trigonal InCuAg [P3m1, No. 156] / PBE / density 8.952 g/cm³ / mean distance to the nearest neighbour 2.743 Å / lattice constant a 4.536 Å / lattice constant c 2.980 Å / mean distance from the Ag site to its 11 nearest neighbours 2.957 Å
tetragonal MnCl₂ [P4₂/nmc, No. 137] / PBE+D3(BJ) (remark: not the ground state) / density 2.722 g/cm³ / mean distance to the nearest neighbour 2.365 Å / lattice constant a 3.881 Å / mean distance from the Mn site to its 4 nearest neighbours 2.365 Å; vs observed: MnCl2 (scacchite, R-3m): density = 2.988 g/cm³ (X-ray)
monoclinic AlGa₂ScN₄ [Pm, No. 6] / LDA / density 4.806 g/cm³ / mean distance to the nearest neighbour 1.915 Å / lattice constant a 5.132 Å / lattice constant b 3.214 Å / lattice constant c 5.600 Å / β of the conventional cell 90.11 °
trigonal In₃B₅N₈ [P3m1, No. 156] / PBE+D3(BJ) / density 4.628 g/cm³ / mean distance to the nearest neighbour 1.810 Å / lattice constant a 2.649 Å / lattice constant c 30.15 Å / mean distance from the In site to its first shell of neighbours 2.292 Å
rhombohedral Co₆RuFeSi₈ [R3, No. 146] / PBEsol / density 6.982 g/cm³ / mean distance to the nearest neighbour 2.288 Å / lattice constant a 6.274 Å / lattice constant c 15.39 Å / mean distance from the Ru site to its 13 nearest neighbours 2.575 Å
rhombohedral GaAgSTe [R3m, No. 160] / PBEsol / density 6.847 g/cm³ / mean distance to the nearest neighbour 2.663 Å / lattice constant a 3.764 Å / lattice constant c 20.00 Å / mean distance from the Ga site to its 6 nearest neighbours 2.694 Å
trigonal CrTi₂N₃ [P3̄m1, No. 164] / PBEsol / density 5.849 g/cm³ / mean distance to the nearest neighbour 2.069 Å / lattice constant a 2.970 Å / lattice constant c 7.054 Å / mean distance from the Cr site to its 6 nearest neighbours 2.043 Å
CsCl-type CaPd [Pm-3m] / PBE / density 5.500 g/cm³ / mean distance to the nearest neighbour 3.063 Å / lattice constant a 3.537 Å / mean distance from the Ca site to its 8 nearest neighbours 3.063 Å; vs observed: a = 3.518 Å (cP2)
monoclinic CuBr₂ [P2₁/c, No. 14] / PBE (remark: doubtful) / density 4.992 g/cm³ / lattice constant a 4.226 Å; vs observed: CuBr2 (C2/m): density = 4.72 g/cm³ (298 K)
cubic Cu₄MoTi [F4̄3m, No. 216] / PBEsol / density 8.629 g/cm³ / mean distance to the nearest neighbour 2.519 Å / lattice constant a 6.741 Å / mean distance from the Cu site to its 6 nearest neighbours 2.383 Å
rhombohedral TiCe [R3̄m, No. 166] / PBEsol / density 7.566 g/cm³ / mean distance to the nearest neighbour 3.032 Å / lattice constant a 3.032 Å / mean distance from the Ti site to its 12 nearest neighbours 3.080 Å
cubic SnNi₂Pt [Fm3̄m, No. 225] / PBEsol / density 13.07 g/cm³ / mean distance to the nearest neighbour 2.610 Å / lattice constant a 6.028 Å / mean distance from the Pt site to its 8 nearest neighbours 2.610 Å